Computed values

crystal	space group	case	method	result
Mg2Ni2Si3	C2/m	+2% [100] uniaxial strain, lateral dimensions fixed	PBEsol	density of states within about 0.2 eV of the Fermi level 0.302 states/eV per atom; energy relative to the unstrained cell 3.182 meV/atom; uniaxial stress, positive in tension 3.676 GPa
Ni8N	Fm-3m	+1.5% axial strain in the [001] direction	PBEsol	density of states within about 0.2 eV of the Fermi level 1.401 states/eV per atom; spin polarisation near the Fermi level -41.40 %; largest spin moment on one atom 0.608 μB; magnetocrystalline anisotropy (positive for an easy axis) -0.005 meV/atom; magnetocrystalline anisotropy per volume (positive for an easy axis) -0.086 MJ/m³; orbital moment of the most magnetic element 0.021 μB
Zr4N3	Cmmm	-	PBEsol	density of states within about 0.2 eV of the Fermi level 0.397 states/eV per atom
BaCdZnBi2	Cmc21	-	optB88-vdW	density of states within about 0.2 eV of the Fermi level 0.263 states/eV per atom